| Compound | Space group | Method | Real part of the relative permittivity at 633 nm | Dielectric loss factor ε″ at 633 nm wavelength |
|---|---|---|---|---|
| Cu2LaAs2 | P4/nmm | r2SCAN | 9.3 | 22 |
| Ga5Au2Sr | C2/m | r2SCAN | -10 | 30 |